Computed values

TaN in P-62m; r2SCAN; density 14.25 g/cm³; energy above competing phases -106 meV/atom; cohesive energy 7.69 eV/atom; states at Fermi level 0.08 per eV per atom; vs measured: density 13800 kg/m³, or 13.8 g/cm³ (ε, hexagonal), cohesive energy 7.8 eV per atom (hexagonal, atomization enthalpy at 298 K, thermochemical cycle)
K6Nb5V5O28 in Cm, monoclinic; r2SCAN; density 3.58 g/cm³; energy above competing phases 9 meV/atom; cohesive energy 5.86 eV/atom
CaPdAs in Pnma, orthorhombic; r2SCAN+rVV10; density 6.31 g/cm³; energy above competing phases -25 meV/atom; cohesive energy 4.29 eV/atom; states at Fermi level 0.46 per eV per atom
LaY2Ag3F12 in P-6; r2SCAN; density 5.95 g/cm³; energy above competing phases 12 meV/atom; cohesive energy 5.10 eV/atom
CuAg5 in Cmmm, orthorhombic; r2SCAN; density 10.20 g/cm³; energy above competing phases 64 meV/atom; cohesive energy 2.98 eV/atom; states at Fermi level 0.27 per eV per atom
copper zinc silicon selenide in I-4, tetragonal; r2SCAN; density 5.27 g/cm³; energy above competing phases 0 meV/atom; cohesive energy 3.50 eV/atom; vs measured: Cu2ZnSiSe4 (wurtz-stannite, Pmn21): density 5.242 g/cm³ (300 K, X-ray)
alpha-PbO2-type tin dioxide; r2SCAN; density 7.03 g/cm³; energy above competing phases 17 meV/atom; cohesive energy 4.83 eV/atom; vs measured: SnO2 (P42/mnm): cohesive energy 4.76 eV per atom (heats of formation); SnO2 (tetragonal, hexagonal or orthorhombic): density 6.95 g/cm³
Ni3AuN in Cmcm, orthorhombic; r2SCAN; density 11.15 g/cm³; energy above competing phases 98 meV/atom; cohesive energy 4.38 eV/atom; states at Fermi level 0.54 per eV per atom